| Compound | Symmetry | System | Theory | Remark | Result |
|---|---|---|---|---|---|
| monoclinic HfO2 | - | point defect Os_Hf, N↑ − N↓ equivalent to 1 μB at q = -3 and 0 μB at q = -4, higher-lying local minimum at q = -3 | DFT-HSE06 | one charge is never the lowest (negative U) | total mass-weighted distortion ΔQ (-3/-4) 2.28 amu^½ Å; largest shift in atomic position between the relaxed -3 and -4 charge states 0.14 Å |
| bare C54-TiSi2(001) | - | surface Si atom (bonded to 2 Si and 4 Ti, and to C of the adsorbate; 0.1 Å above the adsorbate-free surface's top heavy atom) beside intact adsorbed EtCOOH, coverage 0.64 per nm² | r2SCAN on r2SCAN+rVV10 geometries | the thin slab distorts; the surface is metastable, as it has a lower form; a bond of the surface opens | ground-state QTAIM charge of Si 0.10 e; final-state partial charge on Si from Bader analysis, including the charge of the core hole -0.60 e |
| a-In2O3 | - | O atom (bonded to 4 In; 3.80 Å from the defect) (the lower in coupling of 2 such) at interstitial H (charge -1; as a hydroxyl; nearest metals In at 2.9 Å, In at 2.9 Å, In at 2.9 Å, In at 3.0 Å and In at 3.0 Å) | LAK on r2SCAN geometries | such values missed their lab check; a learned potential made the glass; it may ionize in a larger cell; metals trap two of the electrons, and in HSE06 such forms are almost never as stable as charge +1; includes a lasting rearrangement of the glass | NQCC C_Q for ¹⁷O -2.12 MHz |
| the reaction CHNH* → CNH* + H* on Co(0001) | - | - | r2SCAN+rVV10//rev-vdW-DF2 | the same calculation in rev-vdW-DF2 missed its lab check | forward activation barrier from the adsorbed reactant 1.09 eV |
| OH⁻-induced Si–Si cleavage of SiH2(OH)-SiH3 in water (cluster model for Si) | - | 1 M etchant, 3 more waters treated explicitly, associative channel | ωB97M-V/SMD//B3LYP-D4 | this method missed its lab check; the change with temperature is unreliable | effective activation Gibbs energy at 80 °C (maximum rise above the lowest preceding minimum, reactants included) 51.6 kJ mol⁻¹; log10(k_Eyring/s⁻¹) per bond at 80 °C with 1 mol/L etchant 5.2 |
| Rh2Si (rhodium silicide) | Pnma | (101)-oriented surface, outer planes as cut: Si/Rh/Rh/Si at depths of 0.0/0.4/1.2/1.5 Å, axes: 5.5 × 3.9 × 7.4 Å | r2SCAN+rVV10//rev-vdW-DF2 | not checked against measurements | surface formation energy (at mid-range chemical potentials) 2.6 J/m² |
| reaction Ru(MeCp)2(g) + 24 H2O(g) → Ru(s) + 12 CO2(g) + 31 H2(g) | - | - | r2SCAN+rVV10//rev-vdW-DF2 | this method missed its lab check, putting depositions too far uphill | reaction energy (electronic) 13.45 eV; free energy change of the reaction at 200 °C, 1 bar of each gas -1.05 eV; free energy change of the reaction at 300 °C, 1 bar of each gas -2.94 eV; free energy change of the reaction at 400 °C, 1 bar of each gas -4.92 eV |
| Fe | Im-3m | tensile axis ∥ [100], all other σ_ij = 0 | DFT-PBEsol | - | strain energy at 1% tensile strain 0.7 meV/atom; strain energy at 2.5% tensile strain 4.2 meV/atom; strain energy at 5% tensile strain 15.2 meV/atom; strain energy at 7.5% tensile strain 31.0 meV/atom; strain energy at 10% tensile strain 49.9 meV/atom; strain energy at 12.5% tensile strain 71.2 meV/atom |
| amorphous multicomponent oxide with In, Ga and Zn cations in a mole ratio of 3:1:1 | - | O atom (bonded to 4 In; 3.11 Å from the defect) at an O vacancy holding one H (charge +1; as H on metal; the missing O was bonded to 1 In and 3 Zn; nearest metals In at 2.0 Å, Zn at 2.1 Å, Zn at 2.2 Å, Zn at 2.7 Å and Zn at 3.2 Å) | DFT-r2SCAN | not checked against measurements; a learned potential made the glass; without the cell's charged background, about 0.2 eV higher per unit of positive charge; with the core hole its sign may differ | initial-state ΔBE(O 1s) vs. the O mean in the defect-free film 0.18 eV; defect-induced initial-state shift in the O 1s binding energy of the same atom 0.01 eV |
| a-MoO3 surface (4.1 OH nm⁻²) representing the native oxide of molybdenum | - | HfCl4 adsorbed on a full inhibitor layer of acetic acid (bound by AcOH + OH* → C2H3O2* + H2O; 4.1 per nm²), less one molecule per cell,, A = 1.46 nm² per cell | transition-state theory on r2SCAN+rVV10 | not checked against measurements; a better pose may have been missed; a structure isn't fully relaxed; one patch of a glass that a learned potential made; the reference layer relaxed to a lower form; with estimated vibrations | Arrhenius activation energy of molecular desorption at 250 °C 1.09 eV; log10(A_des / s⁻¹) for molecular desorption at 250 °C 17.8; decadic logarithm of the molecular desorption rate constant in s⁻¹ at 150 °C 4.8; decadic logarithm of the molecular desorption rate constant in s⁻¹ at 250 °C 7.3; decadic logarithm of the molecular desorption rate constant in s⁻¹ at 350 °C 9.0 |
| the gas-phase ion-pair formation e⁻ + GeF2Cl2 → GeFCl2⁺ + F⁻ + e⁻ | - | - | B2GP-PLYP-D3(BJ)//ωB97X-D3(BJ) | not checked against measurements | thermodynamic threshold (T = 0 K) 10.67 eV |
| monoclinic ZrO2 | P21/c | Ge on Zr's site, net spin 0 μB at charge 0 and 1 μB at charge -1 | r2SCAN + one-dimensional multiphonon theory with HSE06 coupling | one charge is never the lowest (negative U); from an extrapolated curve; near or past the s-wave limit, so it only shows fast capture; such values missed their lab check badly, and real capture can be far faster | electron-capture cross section of the 0 charge state at room temperature, direct multiphonon process 3e-15 cm² |
| a-InGaZnO4 | - | Zn atom (bonded to 4 O at 1.90 to 2.08 Å), melt-quench model no. 7, without defects | DFT-r2SCAN | such values missed their lab check; a learned potential made the glass | ⁶⁷Zn quadrupolar coupling constant C_Q 17.3 MHz; asymmetry parameter η of the electric field gradient tensor 0.62 |
| solid Cr(hfac)3 | - | molecular crystal, space group P21/c, 4 formula units per primitive cell | PBE0-D4//rev-vdW-DF2 | the same calculation in rev-vdW-DF2 missed its lab check on differences between like compounds | static-lattice sublimation energy 106.1 kJ mol⁻¹; sublimation enthalpy at 298 K from the static energy with a −2RT correction 101.1 kJ mol⁻¹; D4 term of the sublimation energy excluding zero-point and thermal effects 127.5 kJ mol⁻¹ |
| gas-phase formation of Cu(CH3O) and HI from CuI and CH3OH by protonolysis | - | - | ωB97X-D3(BJ) | - | reacting Cu-I bond length in reactant 1 2.37 Å; Mayer bond order of the reacting Cu-I bond in the first reactant 1.04; net charge on the Cu atom in reactant 1 by Hirshfeld partitioning 0.36 e; d(H–O) of the reacting bond in the second reactant 0.96 Å; Mayer bond order of the second reactant's reacting hydrogen–oxygen bond 0.98 |
| TiN(111), with a full layer of O in the places of the next N, and H on one O in three | - | F atom (bonded to C; one of 6 alike) of intact adsorbed hexafluoroacetylacetone (enol), coverage 1.08 per nm² | r2SCAN on r2SCAN+rVV10 geometries | an idealized termination; a bond of the surface opens | ground-state QTAIM charge of F -0.67 e; final-state partial charge on F from Bader analysis, including the charge of the core hole 0.05 e; increase in the adsorbate's Bader electron population with the core hole (an overestimate of the charge transfer) 0.41; difference between the highest and lowest initial-state F 1s shifts of like atoms 0.37 eV |
| O dangling bond (backed by one Hf) with F in place of the O near the interface of amorphous HfO2 on monolayer WS2 | - | 2.0 Å from interface 1 on the amorphous HfO2 side | HISS | one site in one model; not checked against measurements | passivation reaction energy (negative if exothermic) exchanging atoms with F2 molecules and O2 molecules (Fermi level at mid-gap of monolayer WS2) -3.39 eV |
| an O vacancy with added 2 F near the interface of amorphous Al2O3 on amorphous InGaZn4O7 | - | 5.2 Å into the amorphous Al2O3 from interface 1 | HISS | one site in one model; a nearby site is lower; a lower state of another sort isn't counted; includes a wider rearrangement of the stack; a lower structure may be missing; not checked against measurements | binding energy of 2 F relative to free atoms (positive = bound), with the Fermi level at the valence band maximum of amorphous InGaZn4O7 2.95 eV; total detachment energy of 2 F to free atoms, Fermi level at midgap of amorphous InGaZn4O7 6.35 eV; −ΔE for the capture of 2 free F atoms, E_F at the CBM of a-InGaZn4O7 9.74 eV |
| interstitial O in amorphous In-Zn-O with an In/Zn atomic ratio of 5/1 | - | where at net charge 0 the defect is a peroxide dumbbell, its two O ends bound to In at 2.16/2.24 Å and 2.16/2.28 Å respectively | HISS | a learned potential made the glass; not checked against measurements, and a related check on crystals missed; one site in one model; includes a lasting rearrangement of the glass | (0/2−) level's depth below the conduction band minimum 0.75 eV; (0/2−) level relative to the valence band maximum 1.89 eV |
| intermetallic LaIr3 | R-3m | r2SCAN-relaxed structure | DFT-r2SCAN | - | resistivity–mean free path product for transport along a, constant-λ approximation 16.6 ×10⁻¹⁶ Ω m²; (ρ₀λ)_c, constant mean free path 16.9 ×10⁻¹⁶ Ω m²; resistivity × mean free path (constant MFP, based on direction-averaged conductivity) 16.7 ×10⁻¹⁶ Ω m² |
| zinc- and tantalum-codoped wurtzite AlN, with 8.33% and 4.17% of cation sites occupied, respectively | - | cell and ions relaxed to zero stress, one Al42Zn4Ta2N48 SQS cell, single ferroelectric domain | r2SCAN+rVV10 | this method missed its lab check | piezoelectric charge constant d33 6.2 pm/V; piezoelectric charge constant d31 -2.5 pm/V; piezoelectric charge constant d15 -2.7 pm/V; d33,f (clamped film, along c) 4.56 pm/V |
| aqueous cleavage of the Si-N bond of Si(SiH3)2(NH2)-NHSiH3 (a cluster model of silicon-rich nitride) by acid hydrolysis with H3O⁺ | - | 1 M etchant, 3 more waters treated explicitly, associative channel | r2SCAN-D4/SMD//B3LYP-D4 | this method missed its lab check; no saddle was found, so a constrained structure stands in for it | G_rel of the 3rd TS (Si-N bond-breaking step, T = 25 °C, zero at isolated reactants) -14.7 kJ mol⁻¹ |
| gaseous ZrCl(OMe)3⁻ | - | doublet, anion of: chlorotrimethoxozirconium | ωB97X-D3(BJ) | the ion is at best metastable | zero-point vibrational energy 3.376 eV |
| MoO(NH2)Cl* → MoO(NH2)* + Cl* on the Mo/N-terminated β-Mo2N(001) surface | - | - | RPBE//rev-vdW-DF2 | this method puts whole depositions too far uphill | reaction energy with each species adsorbed separately -0.19 eV |